Computed values

At the DFT (r2SCAN) level, trigonal Mo₃Nb₄W₂(112̄0) surface (P3̄m1, No. 164) (4.5 Å film) shows a workfunction of 4.44 eV.